Calculated properties

compound, space group, system, method, remark, result
Ta2VO6, C2/m, at 300 K, r2SCAN+U, -, κL 5.3 W/m-K; isotopically pure κph 5.3 W/m-K; lattice contribution to the thermal conductivity with 100 nm grains 3.7 W/m-K; lattice contribution to the thermal diffusivity 2.1 mm²/s; volumetric heat capacity at constant volume 2.50 MJ/(m³ K); anharmonic phonon linewidth as a percentage of phonon frequency (weighted by heat capacity) 3.1
tetragonal BiCa2NZn, P4/mmm, for T = 300 K, DFT (r2SCAN), -, 50% thermal conductivity accumulation frequency at 100 nm grain size 67 cm⁻¹; 90% thermal conductivity accumulation frequency at 100 nm grain size 209 cm⁻¹
monoclinic AsGe2P3Zn2, C2, -, DFT (r2SCAN), -, "RI for light linearly polarised in the direction θ = 12° (from z), φ = 180° (from x) 3.320; refractive index for polarisation parallel to the b-axis 3.325; RI for light linearly polarised in the direction θ = 78° (from z), φ = 0° (from x) 3.373"
tetragonal AsCuHfSi, P4/nmm, -, DFT (r2SCAN), -, minimum copper–arsenic bond distance d_min 2.50 Å; smallest silicon–silicon separation d_min 2.56 Å; minimum hafnium–arsenic bond distance d_min 2.75 Å
orthorhombic GeSe2Sr, Pmc21, -, r2SCAN+rVV10, -, maximum phonon frequency 265 cm⁻¹; highest long-wavelength LO phonon frequency ωLO 265 cm⁻¹; mean phonon frequency 127 cm⁻¹; ΘD from the first moment of the phonon DOS 244 K; largest gap in the phonon spectrum 40 cm⁻¹; zero-point energy (ZPE) 23.7 meV per atom
monoclinic NiPtSi2, P21/m, "inner-shell 2p electrons of Si atoms, reference: silicon, in space group 227", DFT (r2SCAN), -, XPS binding energy referenced to EF 99.70 eV; XPS chemical shift 0.91 eV; initial-state core-level shift 1.28 eV; screening contribution to ΔEB -0.37 eV
trigonal As2O6Pd, P-31m, for T = 300 K, DFT (r2SCAN), -, median phonon mean free path for heat conduction 81 nm; median group velocity vg of the heat carriers 3.6 km/s; median τ of heat-carrying phonons 20 ps
orthorhombic GeO5Y2, Pnma, for T = 600 K, DFT (r2SCAN), -, median phonon mean free path for heat conduction 32 nm; median group velocity vg of the heat carriers 3.6 km/s; median τ of heat-carrying phonons 8.6 ps
orthorhombic K2O3Zr, Pnma, -, DFT (r2SCAN), -, isochoric specific heat capacity (298 K) 0.578 J g⁻¹ K⁻¹
monoclinic Ge2O7SrTi, C2, -, DFT (r2SCAN), -, mean force-constant self-term for Sr 158 N/m; mean force-constant self-term for Ti 337 N/m; mean force-constant self-term for Ge 559 N/m; mean force-constant self-term for O 253 N/m
rhombohedral LiO6Sr3Ta, R-3c, holes, r2SCAN + spin-orbit coupling, -, maximum S²σ/τ at 300 K 15 ×10¹⁰ W/(m K² s); maximum S²σ/τ at 600 K 21 ×10¹⁰ W/(m K² s); maximum S²σ/τ at 900 K 22 ×10¹⁰ W/(m K² s)
triclinic Au2BaGeSSe3, P1, -, r2SCAN+rVV10 and r2SCAN, signs depend on the cell's orientation, piezo constant e21 -0.01 C m⁻²; piezo constant e22 0.06 C m⁻²; piezo constant e23 0.08 C m⁻²; piezo constant e24 0.06 C m⁻²; piezo constant e25 -0.02 C m⁻²; piezo constant e26 0.15 C m⁻²